Computed values

Compound & Case & Method & Remark & Result & experimental value \\
\hline
cubic ZnTe & +3% uniaxial strain along [111], other dimensions held & PBEsol & doubtful & σ (uniaxial, tension positive) 2.727 GPa & - \\
rutile SnO$_{2}$ & at 8 GPa & PBE & - & calculated energy band gap 1.39 eV & SnO2 (P42/mnm) at ambient pressure: band gap 3.47 eV (298 K) \\